{"compound": "zirconium titanium boride (ZrTiB4)", "space_group": "P6/mmm", "method": "HSE06", "electronic DOS in a window of about ±0.4 eV centered on the Fermi energy [states/eV per atom]": 0.106}
{"compound": "WAl5", "space_group": "P6322", "method": "TPSS", "electronic DOS in a window of about ±0.4 eV centered on the Fermi energy [states/eV per atom]": 0.195}
{"compound": "thallium telluride (TlTe)", "space_group": "C2/c", "method": "HSE06", "remark": "doubtful", "electronic DOS in a window of about ±0.4 eV centered on the Fermi energy [states/eV per atom]": 0.259}
{"compound": "CrNi3S4", "space_group": "P-43m", "system": "neutral S vacancy, 32-atom cell", "method": "PBEsol", "electronic DOS in a window of about ±0.4 eV centered on the Fermi energy [states/eV per atom]": 0.732, "spin polarisation in the vicinity of the Fermi level [%]": -0.07, "net spin magnetisation per cell [μ_B]": 1.734, "largest local magnetic moment (spin contribution) [μ_B]": 1.190}
{"compound": "layered perovskite RuSr2O4", "system": "substitutional rhodium on the ruthenium site, 1 in 5", "method": "r2SCAN", "remark": "doubtful", "electronic DOS in a window of about ±0.4 eV centered on the Fermi energy [states/eV per atom]": 0.209, "net spin magnetisation per cell [μ_B]": 9.079, "largest local magnetic moment (spin contribution) [μ_B]": 1.315}
{"compound": "Y-Cu-Ga compound YCu2Ga2", "space_group": "P4/nmm", "system": "neutral gallium-on-copper antisite defect (4-fold site), 30-atom cell", "method": "r2SCAN", "electronic DOS in a window of about ±0.4 eV centered on the Fermi energy [states/eV per atom]": 0.393}
{"compound": "Fe6PtPdNi2", "space_group": "P4mm", "system": "Cr substituting for Fe (site 3 of 6), 8.33% Cr", "method": "r2SCAN", "electronic DOS in a window of about ±0.4 eV centered on the Fermi energy [states/eV per atom]": 0.663, "spin polarisation in the vicinity of the Fermi level [%]": -39.95, "net spin magnetisation per cell [μ_B]": 41.02, "largest local magnetic moment (spin contribution) [μ_B]": 3.358}
{"compound": "Hf4NbMoC4N2", "space_group": "C2", "method": "HISS+SOC", "electronic DOS in a window of about ±0.4 eV centered on the Fermi energy [states/eV per atom]": 0.220}
{"compound": "Ti-Nb-Ru-Al compound Ti3Nb2Ru6Al", "space_group": "Pmm2", "method": "r2SCAN+rVV10", "remark": "doubtful: the average over energy may be far from the value at the Fermi level itself, and can even change the other way", "electronic DOS in a window of about ±0.4 eV centered on the Fermi energy [states/eV per atom]": 0.445}
{"compound": "Hf2CSn", "space_group": "R-3m", "system": "neutral carbon vacancy defect, 28-atom cell", "method": "HSE06", "remark": "doubtful: the average over energy may be far from the value at the Fermi level itself, and can even change the other way", "electronic DOS in a window of about ±0.4 eV centered on the Fermi energy [states/eV per atom]": 0.349}
{"compound": "W2Ru5Ir", "space_group": "I4/mmm", "system": "neutral Ru-on-W antisite, 32-atom cell", "method": "HSE06", "electronic DOS in a window of about ±0.4 eV centered on the Fermi energy [states/eV per atom]": 0.644}
{"compound": "Ca-Ir-Zn-Ga compound Ca2Ir4ZnGa3", "space_group": "P-4m2", "system": "neutral gallium vacancy defect (4-fold site), 30-atom cell", "method": "LDA", "electronic DOS in a window of about ±0.4 eV centered on the Fermi energy [states/eV per atom]": 0.558}
{"compound": "L21 GaCo2Ti", "system": "substitutional zirconium on the titanium site, 1 in 8", "method": "PBEsol", "electronic DOS in a window of about ±0.4 eV centered on the Fermi energy [states/eV per atom]": 0.579, "spin polarisation in the vicinity of the Fermi level [%]": 38.19, "net spin magnetisation per cell [μ_B]": 7.899, "largest local magnetic moment (spin contribution) [μ_B]": 0.587}
{"compound": "niobium rhenium selenide (Nb3ReSe8)", "system": "neutral selenium vacancy defect (site 2 of 4) in a sheet, 36-atom cell", "method": "r2SCAN", "electronic DOS in a window of about ±0.4 eV centered on the Fermi energy [states/eV per atom]": 0.424, "net spin magnetisation per cell [μ_B]": 0.001}
{"compound": "BaAu2GaAl", "space_group": "I-4m2", "system": "neutral H interstitial, 25-atom cell", "method": "WC", "electronic DOS in a window of about ±0.4 eV centered on the Fermi energy [states/eV per atom]": 0.481}
{"compound": "Hf3AlCN", "space_group": "P-3m1", "system": "neutral Hf vacancy (next to 6 C), 48-atom cell", "method": "PBEsol", "electronic DOS in a window of about ±0.4 eV centered on the Fermi energy [states/eV per atom]": 0.379}
{"compound": "Nb2CSi", "space_group": "P63/mmc", "system": "V substituting for Nb, 1 in 16", "method": "PBEsol", "electronic DOS in a window of about ±0.4 eV centered on the Fermi energy [states/eV per atom]": 0.414}
{"compound": "InMnTiS3", "space_group": "Cmcm", "system": "neutral In-on-Ti antisite, 36-atom cell", "method": "PBEsol", "remark": "not the ground state", "electronic DOS in a window of about ±0.4 eV centered on the Fermi energy [states/eV per atom]": 0.531, "spin polarisation in the vicinity of the Fermi level [%]": -29.37, "net spin magnetisation per cell [μ_B]": 16.81, "largest local magnetic moment (spin contribution) [μ_B]": 2.865}
{"compound": "Ca3In3Sn2", "space_group": "Cmcm", "method": "BEEF-vdW", "electronic DOS in a window of about ±0.4 eV centered on the Fermi energy [states/eV per atom]": 0.519}
{"compound": "tantalum silicide (Ta3Si2)", "space_group": "P4/mbm", "system": "substitutional tin on the silicon site, 1 in 12", "method": "HISS", "electronic DOS in a window of about ±0.4 eV centered on the Fermi energy [states/eV per atom]": 0.379}
{"compound": "RuRh2NiAl4", "space_group": "Amm2", "method": "optB86b-vdW", "electronic DOS in a window of about ±0.4 eV centered on the Fermi energy [states/eV per atom]": 0.310}
{"compound": "Hf-Zr-Sn compound HfZrSn", "space_group": "P31m", "system": "substitutional titanium on the hafnium site, 1 in 9", "method": "r2SCAN", "electronic DOS in a window of about ±0.4 eV centered on the Fermi energy [states/eV per atom]": 0.560}
{"compound": "iron titanium silicide (FeTi2Si2)", "space_group": "C2/m", "method": "SG4", "remark": "doubtful: the average over energy may be far from the value at the Fermi level itself, and can even change the other way", "electronic DOS in a window of about ±0.4 eV centered on the Fermi energy [states/eV per atom]": 0.681}
{"compound": "Mg-Sn compound MgSn2", "space_group": "R32", "system": "substitutional indium on the magnesium site, 1 in 8", "method": "BEEF-vdW", "remark": "doubtful", "electronic DOS in a window of about ±0.4 eV centered on the Fermi energy [states/eV per atom]": 0.439}